Computed values

r²SCAN+rVV10 gives a Ca3Au2Bi2(111) slab in Cmmm, no. 65 a surface energy of 0.75 J/m2.
r2SCAN meta-GGA predicts that a LuNi4B(0001) slab in P6/mmm, no. 191 (NSP calculation) has a surface energy of 2.13 J/m2.
r2SCAN meta-GGA gives a tetragonal AgInSe2(102) slab a surface energy of 0.38 J/m2.
DFT (PBEsol) gives a C49 ZrSi2(130) slab a surface energy of 1.77 J/m2.
r2SCAN meta-GGA gives an antiperovskite Ce3AlN(111) slab in Pm-3m, no. 221 a surface energy of 1.17 J/m2.
r²SCAN+rVV10 gives the (110) surface of Ta4Ru in I4/m a surface energy of 3.24 J/m2.
r2SCAN meta-GGA predicts that an Y2ZnS4 thiospinel(100) slab has a surface energy of 0.56 J/m2.
r2SCAN meta-GGA gives the (010) surface of Li2PdO2 in Immm a surface energy of 0.74 J/m2.
r2SCAN meta-GGA gives an YCo(CN)6(11-22) slab in P63/mmc, no. 194 (NSP calculation) (remark: may be polar) a surface energy of 0.74 J/m2.
r2SCAN meta-GGA predicts that a GdCu4In(100) slab in F-43m, no. 216 has a surface energy of 1.52 J/m2.
r2SCAN meta-GGA gives a ScHf3Zr2(10-13) slab in P-62m, no. 189 a surface energy of 1.97 J/m2.
r2SCAN meta-GGA gives a Zr3Ge(111) slab in P42/n, no. 86 a surface energy of 1.86 J/m2.